First-principles data

F4MnZn (#88) was studied in PET-OMat-S (machine-learned potential) (remark: not the ground state), where its elastic constant C11 equals 131.3 GPa, its elastic constant C12 equals 79.26 GPa, its elastic constant C13 equals 43.95 GPa, its elastic constant C33 equals 90.71 GPa and its elastic constant C44 equals 7.69 GPa.